* Be<sub>3</sub>K<sub>2</sub>Te<sub>4</sub> [C222, no. 21]: r2SCAN+rVV10 cell volume per atom 26.9 Å3/atom
* ThCuGe [P63/mmc]: r²SCAN cell volume per atom 20.9 Å3/atom